DFT results

compound; symmetry; case; theory; remark; result
amorphous SiBCN (hydrogen content 8 at.%, cell composition Si28B24N54C8H10); -; reaction B-N + H2O → B-OH + H-N of one molecule with one B-N bond, at one 1.45 Å bond chosen for a low-lying TS, where the attacked B has 3 N neighbors and the leaving N has 1 H and 2 B, at 104° and 118° to the bond; transition-state theory on r²SCAN+rVV10; "not checked against measurements; the glass is a bond-switching model; other bonds change too; this glass's gap and easiest reactions may be those of defects; the attacked bond doesn't fully break; no tunnelling or back reaction"; "log10 of the reaction rate per bond in s⁻¹ at 400 °C, in equilibrium with the gas at 1 bar 6.9; log10 of the reaction rate per bond in s⁻¹ at 900 °C, in equilibrium with the gas at 1 bar 6.1"
oxygen-deficient Ga-doped rutile TiO2 (2 Ti-site Ga and 1 O vacancy in 16 f.u.); -; lowest-energy arrangement identified, zero stress, space group Cm (No. 8), axes of the ideal rutile cell with a ≤ b; PBEsol on r²SCAN+rVV10 geometries; this method missed its lab check; "optical dielectric constant along the a axis 6.46; ε^∞_bb 6.46; optical-frequency dielectric constant for E ∥ c 7.83"
extra Co atom in fluorosilicate glass (SiOF) with 7% F; -; charge q = -1, EF − E_VBM = Eg/2, mean of the per-cell minimum-energy sites; DD-PBE0 on r²SCAN geometries; "not checked against measurements; the glass is a bond-switching model"; incorporation energy relative to an isolated Co atom 2.76 eV
wurtzite-type Al0.75Sc0.25N containing Si at 12.5% of cation sites and charge-balancing cation vacancies at 4.17% of cation sites; -; cell and ions relaxed to zero stress, single Al28Sc12Si6N48 SQS cell; r²SCAN+rVV10; -; open-circuit longitudinal sound velocity along the c axis 9.35 km/s
α-cristobalite SiO2(101) with 4.9 Q3 silanols (single Si-OH) per nm²; -; "reaction O-SiH2I* + OH → O-SiH2(OH)* + I (ligand's substitution by a radical; following O-H* + SiH2I2 → O-SiH2I* + HI; the grafted Si is bonded to one O of the surface), surface cell area 1.63 nm²"; rev-vdW-DF2//r²SCAN+rVV10; "not checked against measurements; no saddle was found"; overall energy barrier including desorption (largest rise from any state to a later one) 0.23 eV
bare W(110); -; "Cl atom (in ClMoO2; bonded to Mo) of the adsorbed product of the step MoO2Cl2 → MoO2Cl* + Cl*, coverage 0.88 per nm²"; r²SCAN ΔSCF on r²SCAN+rVV10 geometries; "not checked against measurements; the product may have lower forms"; "Cl 2p3/2 BE shift (after adding the work function of the surface without adsorbates, reference: Cl attached to Mo in MoO2Cl2 vapor) -3.68 eV; Cl 2p3/2 binding-energy shift excluding final-state relaxation, relative to Cl bound to Mo in gaseous MoO2Cl2 and aligned to the vacuum level by adding the adsorbate-free work function -1.27 eV; final-state term of ΔBE(Cl 2p3/2) vs. Cl bonded to Mo in gas-phase MoO2Cl2, after adding the work function Φ of the adsorbate-free surface -2.41 eV"
gaseous AlMe(SiMe3); -; name: methyl(trimethylsilyl)aluminium; ωB97M-V without VV10//ωB97X-D3(BJ); not checked against measurements; isotropic static electronic polarizability 19.1 Å3
free-standing (110) slab of tetragonal (P42/nmc) HfO2 with 8 cation layers; -; orientation given for a 3.6 × 3.6 × 5.2 Å bulk cell, top and bottom each with 2 × (O exchanged for 2 F) per 26 Å²; r²SCAN+rVV10; "the same calculation in HSE06 missed its lab check; it may have no barrier to the lower form; only metastable; the k-mesh can miss a band edge"; "ionisation energy I from bulk Ev at the face with higher E_vac 8.19 eV; bulk-based ionization potential (IP) of the surface with lower E_vac 8.16 eV"
Si(100)-(2×1) with two Cl per dimer, one on each dimer atom; -; reaction Cl* + Si2H6 → H* + SiH2(SiH3)Cl, A = 1.18 nm², P = 10 Pa; transition-state theory on HSE06-D3(BJ)//r²SCAN+rVV10; "r2SCAN+rVV10 missed its lab check on sticking probabilities; a lower, reacted state exists"; "log10 of net reaction events per site per second at 150 °C, disregarding competing reactions -14.8; log10 of net reaction events per site per second at 250 °C, disregarding competing reactions -11.9; log10 of net reaction events per site per second at 350 °C, disregarding competing reactions -9.8; log10 of net reaction events per site per second at 450 °C, disregarding competing reactions -8.4"
(2×1)-reconstructed Si0.5Ge0.5(100) surface with each dimer atom terminated by one hydrogen atom; -; etch step (*Ge)2(*GeH)Si(OH) + H2O(g) + H2O(g) → (*Ge)(*GeH)Si(OH)2 + *GeH + H2O(g) (H2O breaking the Si-Ge back bond, with a second H2O as the proton's relay), reacting Si: initial d(Si-O) = 1.66 Å, d(Si-Ge) = 2.39, 2.39, 2.46 Å, 2.39 Å bond broken, 1.22 nm² supercell; HSE06-D3(BJ)//r²SCAN+rVV10; "r2SCAN+rVV10 missed its lab check on barriers; one random arrangement of the alloy"; "activation energy from the adsorbed state 1.57 eV; E(TS) − E(separated reactants) 0.66 eV; Ea,rev (from adsorbed products) 1.24 eV"
GaAs:Te (F-43m, N_Te = 3.4×10²⁰ cm⁻³, 1.56% of As sites); -; neutral dopants in a periodic supercell, undoped r2SCAN lattice parameters, without SOC; TASK on r²SCAN geometries; "the same calculation in HSE06 missed its lab check; the sampled k-points may miss some valleys"; "Fermi level position above the VBM 2.078 eV; doping-induced increase in optical bandgap 0.588 eV; electron conductivity effective mass 0.189 mₑ; bare plasma energy 1.58 eV"
a free-standing (211) film of 5 cation layers cut from antipolar orthorhombic (Pbca) Hf0.5Zr0.5O2; -; indexed on a 10.0 × 5.2 × 5.1 Å cell, Hf and Zr in alternate planes, with 8 H2O taken up on each face per 90 Å² cell; r²SCAN+rVV10; "not checked against measurements; some molecules are loosely bound and turn easily; sensitive to the arrangement of H"; "eff. coordination no., cation layer 1 from the higher-vacuum-level side 6.7; eff. coordination no., cation layer 2 from the higher-vacuum-level side 6.8; eff. coordination no., cation layer 3 from the higher-vacuum-level side 6.9; eff. coordination no., cation layer 4 from the higher-vacuum-level side 6.8; eff. coordination no., cation layer 5 from the higher-vacuum-level side 6.8"
4H-SiC; P63mc; F on C's site next to interstitial O, in its lowest form at each charge; DFT-HSE06; not checked against measurements; "lowest principal value of the force dipole tensor at defect charge q = 0 (positive when it dilates the crystal) 8.6 eV; P2 (q = 0), elastic dipole tensor eigenvalue with P1 ≤ P2 ≤ P3 (positive for expansion) 14.2 eV; elastic dipole tensor, max. principal value (q = 0, > 0 for expansion) 21.8 eV"
sphalerite-type GaN with Lu occupying 16.7% of the cation sublattice; -; cell and ions relaxed to zero stress, single Ga40Lu8N48 SQS cell; r²SCAN+rVV10; not checked against measurements; unit-cell edge length a 4.590 Å
wurtzite AlN co-doped with Be (16.7% of cation sites) and Sn (16.7% of cation sites); -; cell and ions relaxed to zero stress, single Al32Be8Sn8N48 SQS cell; DFT (LDA); the same calculation in r2SCAN+rVV10 missed its lab check; "ε∞,⊥ 5.13; extraordinary component of the high-frequency dielectric tensor, E ∥ c 5.40"
Pca2₁ ZrO2 with 6.25% Ga on cation sites, compensated by vacancies on 1.56% of O sites; -; biaxially strained (-3%) (001) film, one Zr30Ga2O63 special quasi-random supercell, monodomain state, direction 1 the long axis and direction 3 the polar axis, with P measured from fluorite; DFT-r2SCAN; "not checked against measurements; functionals disagree widely"; out-of-plane d33,f of a substrate-clamped film 0.33 pm/V